Calculated properties

| crystal | symmetry | method | energy relative to the P-3m1 ordering with 50% unlike pairs [meV/atom] |
|---|---|---|---|
| ordered In0.5Sc0.5N | P-6m2 | r2SCAN+rVV10 | 27.74 |